DFT-PBE predicts that LiSr3SbO6 (R-3c, no. 167) has a mass density of 5.078 g/cm^3, an average nearest-neighbor distance ⟨d_NN⟩ of 2.172 Å, a unit cell dimension a of 9.879 Å, a c-axis lattice parameter of 11.32 Å and a Sb-site bond length averaged over the 6 nearest neighbours of 2.023 Å.
DFT-PBE predicts that TiN (titanium(III) nitride) (under biaxial strain of +0.75% in the (001) plane) has a mass density of 5.303 g/cm^3, an average nearest-neighbor distance ⟨d_NN⟩ of 2.116 Å, a smallest first-neighbour distance of nitrogen of 2.116 Å, a maximum distance from N to its first-shell neighbors of 2.140 Å and an out-of-plane strain ε_⊥ for the (001) orientation of -0.357 %. Measurements on unstrained TiN (cubic (fcc), Fm-3m) find a density of 5.4 g/cm³.